According to r2SCAN+rVV10, MnFe7 (space group Fm-3m) has a volume of 12 Å³ per atom.
At the r2SCAN+SOC level, orthorhombic Sc2SnSb (space group Cmcm) shows a density of states within about 0.2 eV of the Fermi level of 0.373 states/eV per atom.